Task: estimate the DFT (LDA) result for B4Mn in No. 71 (uud state).
Answer: magnetic moment 0.03 μB per atom

Task: estimate the DFT-r2SCAN result for AlAu2Mn in No. 47.
Answer: magnetic moment 0.00 μB per atom
In the lab, AlAu2Mn (L2_1, Fm-3m) shows a saturation moment per atom of 1.05 μB.

Q: What does r²SCAN+D3(BJ) give for IrMnO4 in No. 4 (in the MnCoO4 lattice)?
A: The magnetic moment is 0.53 μB per atom.

Q: What does DFT (LDA) give for Br2Cl4HOs in No. 12 (-3% biaxial strain parallel to (100))?
A: The magnetic moment is 0.37 μB per atom.

Task: estimate the DFT-PBEsol result for Ca6AlFeO2 in Fm-3m (remark: doubtful).
Answer: magnetic moment 0.13 μB per atom

Task: estimate the MS-PBEl result for CoLu in No. 221.
Answer: magnetic moment 0.25 μB per atom

Q: What does DFT-PBEsol give for FeNiPdPt in No. 119?
A: The magnetic moment is 1.07 μB per atom.

Task: estimate the DFT-PBEsol result for AgCoInMg in No. 111.
Answer: magnetic moment 0.18 μB per atom

Q: What does DFT-HSE06 give for Co2PdPt in No. 123 (collinear AFM, moments changing sign from one (100) plane to the next)?
A: The magnetic moment is 0.00 μB per atom.

Task: estimate the DFT-PBEsol result for Cr3O10Sr4 in No. 139 (-0.8% biaxial strain parallel to (001)) (remark: not the ground state).
Answer: magnetic moment 0.35 μB per atom

Q: What does LDA+SOC give for Sr2FeIr4Ge3 in P-4m2?
A: The magnetic moment is 0.28 μB per atom.

Task: estimate the DFT (LDA) result for Cr3Hf2N6Nb in No. 156.
Answer: magnetic moment 0.55 μB per atom

Q: What does DFT-r2SCAN give for CuNiRh4 in No. 156 ([0001] axis strained uniaxially by -0.8%)?
A: The magnetic moment is 0.66 μB per atom.

Task: estimate the DFT (LDA) result for Al6Fe5Mn in No. 123.
Answer: magnetic moment 0.40 μB per atom

Q: What does DFT-r2SCAN give for FeMn2Si2 in Immm (on the lattice of FeTi2Si2)?
A: The magnetic moment is 1.65 μB per atom.

Q: What does HISS give for Sn2MnSe3S3 in Cm?
A: The magnetic moment is 0.33 μB per atom.

Task: estimate the GAM result for AgAuCo4Y6 in No. 139.
Answer: magnetic moment 0.19 μB per atom

Task: estimate the DFT-PBEsol result for AlTiV in No. 107.
Answer: magnetic moment 0.19 μB per atom

Q: What does MGGAC give for MnFe4Pd2Ni in P4/mmm?
A: The magnetic moment is 2.16 μB per atom.

Q: What does vdW-DF-cx+SOC give for Al3NiOs2U3 in No. 189?
A: The magnetic moment is 0.37 μB per atom.

Q: What does PBEsol+U give for ClNU in No. 129?
A: The magnetic moment is 0.67 μB per atom.

Task: estimate the DFT-r2SCAN result for Ba4CuO5 in No. 87.
Answer: magnetic moment 0.10 μB per atom

Task: estimate the DFT-r2SCAN result for CoGdPbSi2 in No. 39 (pressure: 10 GPa).
Answer: magnetic moment 1.39 μB per atom

Task: estimate the AM05 result for Sr2VO3 in C2/m.
Answer: magnetic moment 0.00 μB per atom